Calculated properties

Q: What does transition-state theory on optB88-vdW//r²SCAN+rVV10 give for the reaction O-H* + HfCl4 → O-HfCl3* + HCl at a full inhibitor layer of 1,2-ethanedithiol (bound by ethanedithiol + OH* → C2H5S2* + H2O; 3.3 per nm²), less one molecule per cell, on a-HfO2 (6.7 OH/nm²) (supercell area 1.19 nm², p_gas = 10 Pa) (remark: not checked against measurements; an unconfirmed saddle; one patch of a glass that a learned potential made; with estimated vibrations)?
A: The log10 of net reaction events per site per second at 150 °C, disregarding competing reactions is 2.5, the log10 of net reaction events per site per second at 250 °C, disregarding competing reactions is 3.6 and the log10 of net reaction events per site per second at 350 °C, disregarding competing reactions is 3.1.

Task: estimate the r²SCAN+rVV10 result for MoCl5 adsorbed on a full inhibitor layer of (dimethylamino)dimethyl(octyl)silane (bound by SiMe2(nOct)(NMe2) → SiC12H28N* + ½ H2; 2.6 per nm²) on bare Mo(110) (1.54 nm² cell) (remark: not checked against measurements; the adsorbed precursor is ionized, so this holds only at about one per cell).
Answer: molecular E_ads, negative for exothermic adsorption -2.42 eV